Crystal & Space group & System & Theory & Remark & Result & experimental value \\
\hline
MgSrBaTeO6 & F-43m & - & PBE+D3(BJ) & - & hole conductivity effective mass (directional harmonic mean) 1.129 m_e & - \\
GaTe & - & atomically thin sheet, in the unit cell of GaSe & PW91 & doubtful & hole conductivity effective mass (directional harmonic mean) 0.171 m_e & - \\
TiGe2O6 & C222 & - & PBEsol & doubtful & hole conductivity effective mass (directional harmonic mean) 3.362 m_e & - \\
GaAl2YO6 & R3 & - & r2SCAN & doubtful & hole conductivity effective mass (directional harmonic mean) 2.634 m_e & - \\
ScInGa2O6 & R3 & +2.25% biaxial strain in the (0001) plane, other dimensions held & PBEsol & doubtful & hole conductivity effective mass (directional harmonic mean) 2.562 m_e; strain-induced change in total energy 15.12 meV per atom & - \\
ordered Hf0.25Ti0.75O2 & Cm & (001)-plane biaxial strain: +1.2% & PBEsol & - & hole conductivity effective mass (directional harmonic mean) 1.353 m_e; strain-induced change in total energy 3.210 meV per atom; mean in-plane normal stress in the tension-positive convention 3.379 GPa & - \\
1T-HfS2 & - & (0001)-plane biaxial strain: -3% & PBE+D3(BJ) & - & hole conductivity effective mass (directional harmonic mean) 0.327 m_e; strain-induced change in total energy 23.45 meV per atom; mean in-plane normal stress in the tension-positive convention -5.724 GPa & - \\
NaSb2NbO6 & P4mm & at p = 4 GPa & rev-vdW-DF2 & - & hole conductivity effective mass (directional harmonic mean) 1.008 m_e & - \\
ordered In0.5Ga0.5S & R3m & - & r2SCAN+D3(BJ) & - & hole conductivity effective mass (directional harmonic mean) 0.401 m_e & - \\
Si & I-43m & - & SCC-DFTB (tight binding) & - & hole conductivity effective mass (directional harmonic mean) 1.414 m_e & Si (diamond, Fd-3m): hole mass = 0.5 m_e (298 K) \\
Pb2HfSnO6 & I4mm & at 6 GPa & PBEsol & - & hole conductivity effective mass (directional harmonic mean) 0.602 m_e & - \\
Zn2MgO3 & Cm & in the unit cell of CdZn2O3 & PBEsol & doubtful & hole conductivity effective mass (directional harmonic mean) 0.638 m_e & - \\